formula, space group, theory, cell volume per atom [Å³ per atom]
CdZn3O4, "P-4m2, tetragonal", PBEsol, 12.7
TiCu4ZnAl2, "P4/mmm, tetragonal", LDA, 12.6
CsGeO6I, "P312, trigonal", SevenNet-0 (machine-learned potential), 17.5
Cd2Be2S3Se, "Pmm2, orthorhombic", r2SCAN, 20.1